First-principles data

transition-state theory on optB88-vdW//r²SCAN+rVV10 (no better than guessing on published processes) run on clean Ru(0001) vs. amorphous TiO2 with 4.1 OH/nm², initial uptake of tricarbonyl(2,3-dimethylbutadiene)ruthenium with no inhibitor, p_precursor = 10 Pa (remark: r2SCAN+rVV10 missed its lab check on sticking probabilities; first steps on ideal surfaces, not a film's selectivity; one patch of a glass that a learned potential made; the limits are for a further step that takes 1 s or no time; this approach missed its lab check on selectivity; uptake on Ru(0001) may be too high) finished: lower estimate of log10 of the relative uptake rate, Ru(0001) vs. TiO2, at T = 150 °C = 1.5, lower estimate of log10 of the relative uptake rate, Ru(0001) vs. TiO2, at T = 250 °C = 2.3, lower estimate of log10 of the relative uptake rate, Ru(0001) vs. TiO2, at T = 350 °C = 2.8, upper estimate of log10 of the uptake rate on Ru(0001) relative to TiO2 at 150 °C = 10.1, upper estimate of log10 of the uptake rate on Ru(0001) relative to TiO2 at 250 °C = 11.2, upper estimate of log10 of the uptake rate on Ru(0001) relative to TiO2 at 350 °C = 10.2